First-principles data

Within r2SCAN, the (112) NaS2 surface (#122) (terminated by a half-occupied layer of Na over Na and S, from the bulk band edges) is found to have an electron affinity of 2.31 eV. Within r²SCAN+U, the (01-11) surface of Fe2ScF9 (P-3m1) (ending in half a plane of F over Fe2ScF6, from the bulk band edges) is found to have an electron affinity of 6.33 eV. Within HSE06, the (001) CaYCuS3 surface (#63) (terminated by a half-occupied layer of CaCuS over S, from the bulk band edges) is found to have an electron affinity of 3.33 eV. Within HSE06, the (001) Ba2ZnO2F2 surface (#139) (terminated by F over Ba, from the bulk band edges) is found to have an electron affinity of -0.04 eV. the (100) ordered Ba0.5Ca0.5SnO3 surface (#31) (terminated by O over O and 2 Sn, from the bulk band edges) was studied in r2SCAN, where its electron affinity equals 3.86 eV. Within r2SCAN, the (021) ZnPt3O6 surface (#65) (terminated by 2 O over O, from the bulk band edges) is found to have an electron affinity of 5.09 eV. Within r2SCAN, the (100) α-BiNbO4 surface (terminated by 2 O over NbO2, from the bulk band edges) is found to have an electron affinity of 3.44 eV. Within r2SCAN, the (0001) hexagonal Y2O3 surface (#164) (terminated by O over Y, from the bulk band edges) is found to have an electron affinity of 1.76 eV. Measurements on Y2O3 (Ia-3) find an electron affinity of 1.84 eV. Within HSE06, the (100) surface of Zn2Sn2Sb3As (C2) (ending in half a plane of Sb over ZnSn, from the bulk band edges) is found to have an electron affinity of 4.34 eV. Within HSE06, a (010)-oriented surface of Ni3Mo2O8(SeO3) (#2) (terminated by Ni3O8 over 2 Mo, from the bulk band edges) is found to have an electron affinity of 3.61 eV. Within r2SCAN, the (01-15) palmierite-type Sr3V2O8 surface (terminated by O over 2 O, from the bulk band edges) is found to have an electron affinity of 2.99 eV. Within r²SCAN+U, the (001) CaV2O4 surface (#70) (terminated by a half-occupied layer of Ca over 2 O, from the bulk band edges) is found to have an electron affinity of 2.62 eV. The (21-30) surface of AgAlO2 (P63/mmc) (ending in AgO2 over 2 Al, from the bulk band edges) was studied in HSE06, where its electron affinity equals 3.08 eV. Within r²SCAN+U, the (001) Ba2CoF6 surface (#139) (terminated by CoF2 over F, from the bulk band edges) is found to have an electron affinity of 1.45 eV. the (010) ordered Cd0.25Zn0.75O surface (#31) (terminated by CdZnO over O, from the bulk band edges) was studied in HSE06, where its electron affinity equals 4.53 eV. Within r²SCAN+rVV10, the (10-11) surface of AgCSO3F3 (R-3) (ending in F over AgO, from the bulk band edges) is found to have an electron affinity of 3.33 eV. Within HSE06, the (001) Cs2ReO3Cl3 surface (#62) (terminated by CsOCl2 over Cs, from the bulk band edges) is found to have an electron affinity of 3.15 eV. Within HSE06, the (100) Pb3ZrTi2O9 surface (#25) (terminated by Pb3O3 over ZrTi2O6, from the bulk band edges) is found to have an electron affinity of 1.89 eV. Within HSE06, the (001) YZr4O9 surface (#1) (terminated by YO over O, Zr and 2 O, from the bulk band edges) is found to have an electron affinity of 2.73 eV. the (01-12) Rb4CdBr6 surface (#167) (terminated by Br over Rb, from the bulk band edges) was studied in HSE06, where its electron affinity equals 3.25 eV. The (120) surface of Nb9VO25 (I-4) (ending in O over O, O and O, from the bulk band edges) was studied in HSE06, where its electron affinity equals 5.21 eV. The (40-1) surface of Cu2ZrTe2Se (C2/m) (ending in Te over Cu and Te, from the bulk band edges) was studied in HSE06, where its electron affinity equals 4.19 eV. A (11-1)-oriented surface of Y2O2(O2) (#12) (terminated by O over O and Y, from the bulk band edges) was studied in HSE06, where its electron affinity equals 0.92 eV. the (110) cubic MgO2 surface (terminated by O over Mg2O2, from the bulk band edges) was studied in HSE06, where its electron affinity equals 1.05 eV.